DFT results

According to rev-vdW-DF2, Cu(hfac)2 adsorbed on Al/Cu-terminated η2-CuAl(001) (axes b < c < a) (hfac: hexafluoroacetylacetonate) has a shortest Cu-Cu bond length at the adsorbate/surface interface of 2.44 Å, a d(Cu_ads–Al_surf), shortest of 2.48 Å, a d(O_ads–Al_surf), shortest of 1.78 Å, a d(C_ads–Al_surf), shortest of 2.15 Å, a maximum Cu–O bond distance in the adsorbate of 2.11 Å and a maximum O–C bond distance in the adsorbate of 1.41 Å.